At the RPBE-D3//r2SCAN+rVV10 level, WF6 adsorbate on a clean amorphous Al2O3 substrate (coverage 0.90 per nm², intact) (remark: not checked against measurements; partly dissociated, with a bond stretched by over 18%; one small patch, and a learned potential made the glass; at best metastable, as a reacted form is lower in r2SCAN+rVV10) shows an energy of adsorption, negative when adsorption is favorable of -1.71 eV. At the r2SCAN level, an H atom (neighbours Zn at 1.64 Å (which has 3 O), Zn at 1.75 Å (3 O); nearest O at 2.68 and 2.70 Å) at an O vacancy holding one H (charge +1; as H on metal; the missing O was bonded to 1 Ga and 3 Zn; nearest metals Zn at 1.6 Å, Ga at 2.3 Å, Zn at 2.5 Å, Ga at 3.0 Å and Zn at 3.2 Å) in a-InGaZnO (In:Ga:Zn = 1:3:6) (remark: such values missed their lab check, which had only other elements; a learned potential made the glass; the sign means little, as η is near 1) shows a C_Q (e²qQ/h) of ²H of 0.043 MHz and an EFG asymmetry parameter η of 0.86.